DFT results

HfTaGe [P4/nmm] was studied in OFR2, where its density of states within about 0.2 eV of the Fermi level equals 0.346 states/eV per atom.